Task: estimate the HSEsol+SOC result for PtCo2Si2 (P4/mbm).
Answer: DOS near EF (about ±0.2 eV) 0.407 states/eV per atom